Calculated properties

Pd in place of one W atom 3.1 Å below the Si-terminated tetragonal WSi2(112) surface was studied in rev-vdW-DF2, where its height of Pd above the clean surface's top atoms equals -3.27 Å, its displacement of Pd from the lattice site equals 0.13 Å, its distance from Pd to the nearest Si equals 2.54 Å, its Bader charge of Pd equals -0.65 e and its largest displacement of a host atom equals 0.26 Å.